At the r2SCAN meta-GGA level, Ge2 S3 Se1 Sn2 (R3m) (remark: doubtful: it relaxed to a cell whose proportions differ from the given one's by over 8%) shows a Voigt–Reuss–Hill shear modulus of 16.26 GPa, a modulus of elasticity (Hill average) of 40.58 GPa, an elastic stiffness constant C11 of 82.89 GPa, an elastic stiffness constant C12 of 26.35 GPa and an elastic stiffness constant C13 of 24.45 GPa.
At the MACE-MPA-0 (machine-learned potential) level, CaSeO4 (I-4) (remark: doubtful: it relaxed to a cell whose proportions differ from the given one's by over 8%) shows a Voigt–Reuss–Hill shear modulus of 2.74 GPa, a modulus of elasticity (Hill average) of 7.62 GPa, an elastic stiffness constant C11 of 17.10 GPa, an elastic stiffness constant C12 of 5.60 GPa, an elastic stiffness constant C13 of 10.59 GPa and an elastic stiffness constant C33 of 20.74 GPa.
According to PET-OMAD-S (machine-learned potential), Ge3 Y1 (Pm-3m) has a Voigt–Reuss–Hill shear modulus of 32.17 GPa, a modulus of elasticity (Hill average) of 85.08 GPa, an elastic stiffness constant C11 of 105.7 GPa, an elastic stiffness constant C12 of 66.90 GPa, an elastic stiffness constant C44 of 45.17 GPa and a Poisson's ratio (Voigt–Reuss–Hill average) of 0.322.
According to PET-OMat-S (machine-learned potential), In4P3Sb (Pmm2) has a Voigt–Reuss–Hill shear modulus of 27.26 GPa, a modulus of elasticity (Hill average) of 69.22 GPa, a Poisson's ratio (Voigt–Reuss–Hill average) of 0.270, a Vickers hardness (empirical model) of 4.116 GPa, a vL (polycrystal) of 4.213 km/s and a transverse sound velocity vt of the polycrystalline aggregate of 2.366 km/s.
According to PET-OMat-S (machine-learned potential), Al1 Cu1 Mo3 Nb3 (Pmm2) has a Voigt–Reuss–Hill shear modulus of 55.75 GPa, a modulus of elasticity (Hill average) of 151.0 GPa, a Poisson's ratio (Voigt–Reuss–Hill average) of 0.354, a vL (polycrystal) of 5.420 km/s, a transverse sound velocity vt of the polycrystalline aggregate of 2.573 km/s and a θD^el of 340.6 K.
According to PET-OMAD-S (machine-learned potential), HgSn2Se2Te (P3m1) has a Voigt–Reuss–Hill shear modulus of 5.28 GPa, a modulus of elasticity (Hill average) of 15.31 GPa, an elastic stiffness constant C11 of 69.37 GPa, an elastic stiffness constant C12 of 48.35 GPa, an elastic stiffness constant C13 of 50.02 GPa and an elastic stiffness constant C33 of 50.40 GPa.
According to HISS, Fe4ZrSi3 (P4/mmm) has a Voigt–Reuss–Hill shear modulus of 171.8 GPa, a modulus of elasticity (Hill average) of 425.9 GPa, an elastic stiffness constant C11 of 498.0 GPa, an elastic stiffness constant C12 of 170.7 GPa, an elastic stiffness constant C13 of 145.9 GPa and an elastic stiffness constant C33 of 531.3 GPa.
According to PET-OMat-S (machine-learned potential), As2 Ta1 Zr1 (P-6m2) has a Voigt–Reuss–Hill shear modulus of 57.18 GPa, a modulus of elasticity (Hill average) of 150.1 GPa, an elastic stiffness constant C11 of 173.2 GPa, an elastic stiffness constant C12 of 96.62 GPa, an elastic stiffness constant C13 of 119.5 GPa and an elastic stiffness constant C33 of 192.3 GPa.